orthorhombic Ir3RuTi4 (space group Fmmm, #69), 99Ru Mössbauer spectroscopy by r2SCAN → isomer shift at Ru nuclei with respect to a metallic Ru absorber -0.03 mm/s, eQV_zz(Ru) 0.42 mm/s, EFG V_zz (Ru) 5.39 ×10²¹ V/m², asymmetry parameter of the electric field gradient at Ru 0.34
orthorhombic ZnRuNiY2 (space group Imm2, #44), 99Ru Mössbauer spectroscopy by r2SCAN → isomer shift at Ru nuclei with respect to a metallic Ru absorber 0.06 mm/s, eQV_zz(Ru) -0.83 mm/s, EFG V_zz (Ru) -10.7 ×10²¹ V/m², asymmetry parameter of the electric field gradient at Ru 0.49
monoclinic Ru2Y5 (space group C2/c, #15), 99Ru Mössbauer spectroscopy by r2SCAN → isomer shift at Ru nuclei with respect to a metallic Ru absorber 0.26 mm/s, eQV_zz(Ru) 0.41 mm/s, EFG V_zz (Ru) 5.31 ×10²¹ V/m², asymmetry parameter of the electric field gradient at Ru 0.70
Y4MgRu2Zn (space group R-3m), 99Ru Mössbauer spectrum by r2SCAN → isomer shift at Ru nuclei with respect to a metallic Ru absorber 0.01 mm/s, eQV_zz(Ru) -0.04 mm/s, EFG V_zz (Ru) -0.56 ×10²¹ V/m², asymmetry parameter of the electric field gradient at Ru 0.00
Hf3FeRu2 (space group P4/mmm), 99Ru Mössbauer spectrum by r2SCAN → isomer shift at Ru nuclei with respect to a metallic Ru absorber -0.07 mm/s, eQV_zz(Ru) 0.03 mm/s
tetragonal ZnRuY2 (space group P4/mmm, #123), 99Ru Mössbauer spectroscopy by r2SCAN → isomer shift at Ru nuclei with respect to a metallic Ru absorber -0.07 mm/s, eQV_zz(Ru) -0.30 mm/s, EFG V_zz (Ru) -3.88 ×10²¹ V/m², asymmetry parameter of the electric field gradient at Ru 0.00
tetragonal AuRu2Pa (space group P4/mmm, #123), 99Ru Mössbauer spectroscopy by r2SCAN → isomer shift at Ru nuclei with respect to a metallic Ru absorber -0.31 mm/s, eQV_zz(Ru) -0.54 mm/s, EFG V_zz (Ru) -6.98 ×10²¹ V/m², asymmetry parameter of the electric field gradient at Ru 0.10
LaRuCuGa2 (space group P4/nmm), 99Ru Mössbauer spectrum by r2SCAN → isomer shift at Ru nuclei with respect to a metallic Ru absorber -0.34 mm/s, eQV_zz(Ru) 0.94 mm/s, EFG V_zz (Ru) 12.1 ×10²¹ V/m², asymmetry parameter of the electric field gradient at Ru 0.00
orthorhombic Cu5RuY6 (space group Cmmm, #65), 99Ru Mössbauer spectroscopy by r2SCAN → isomer shift at Ru nuclei with respect to a metallic Ru absorber 0.07 mm/s, eQV_zz(Ru) 0.11 mm/s, EFG V_zz (Ru) 1.46 ×10²¹ V/m², asymmetry parameter of the electric field gradient at Ru 0.38
cubic In2Ru3La5 (space group I213, #199), 99Ru Mössbauer spectroscopy by r2SCAN → isomer shift at Ru nuclei with respect to a metallic Ru absorber -0.07 mm/s, eQV_zz(Ru) -1.18 mm/s, EFG V_zz (Ru) -15.3 ×10²¹ V/m², asymmetry parameter of the electric field gradient at Ru 0.69
tetragonal PtRuScY (space group P4mm, #99), 99Ru Mössbauer spectroscopy by r2SCAN → isomer shift at Ru nuclei with respect to a metallic Ru absorber -0.16 mm/s, eQV_zz(Ru) 0.20 mm/s, EFG V_zz (Ru) 2.53 ×10²¹ V/m², asymmetry parameter of the electric field gradient at Ru 0.00
tetragonal RuSc2Ge2 (space group P4/mbm, #127), 99Ru Mössbauer spectroscopy by r2SCAN → isomer shift at Ru nuclei with respect to a metallic Ru absorber -0.44 mm/s, eQV_zz(Ru) 0.34 mm/s, EFG V_zz (Ru) 4.45 ×10²¹ V/m², asymmetry parameter of the electric field gradient at Ru 0.00
LuRuGe (space group Pnma), 99Ru Mössbauer spectrum by r2SCAN → isomer shift at Ru nuclei with respect to a metallic Ru absorber -0.34 mm/s, eQV_zz(Ru) 0.32 mm/s, EFG V_zz (Ru) 4.14 ×10²¹ V/m², asymmetry parameter of the electric field gradient at Ru 0.52
orthorhombic RhRuCoV (space group Pmmm, #47), 99Ru Mössbauer spectroscopy by r2SCAN → isomer shift at Ru nuclei with respect to a metallic Ru absorber 0.04 mm/s, eQV_zz(Ru) 0.24 mm/s, EFG V_zz (Ru) 3.08 ×10²¹ V/m², asymmetry parameter of the electric field gradient at Ru 0.95
cubic Ru2VSc (space group Fm-3m, #225), 99Ru Mössbauer spectroscopy by r2SCAN → isomer shift at Ru nuclei with respect to a metallic Ru absorber -0.02 mm/s, eQV_zz(Ru) 0.00 mm/s
cubic SnRhRuMg (space group F-43m, #216), 99Ru Mössbauer spectroscopy by r2SCAN → isomer shift at Ru nuclei with respect to a metallic Ru absorber -0.70 mm/s, eQV_zz(Ru) 0.00 mm/s